Simulation summary

PET-OMat-S (machine-learned potential) run on HfRhSi₂ (Pmn2₁) finished: bulk modulus = 169 GPa
HISS run on NaZnCl3 (R-3) finished: bulk modulus = 33 GPa
MACE-MPA-0+D3(BJ) (machine-learned potential) run on BaLa2O4 (Fd-3m) finished: bulk modulus = 90 GPa
MACE-MPA-0 (machine-learned potential) run on CuAgCdGeS₂Te₂ (P1) finished: bulk modulus = 44 GPa